First-principles data

Calculations on ScNb2B4C [R-3m] (compare: mixture) with BEEF-vdW against the same mixture yield a BEEF-vdW energy relative to the mixture of competing phases of 39 meV atom⁻¹. With BEEF-vdW against the same mixture, we obtain for AsI₂Sc₃Se₂ [Immm] (compare: mixture) a BEEF-vdW energy relative to the mixture of competing phases of 16 meV atom⁻¹.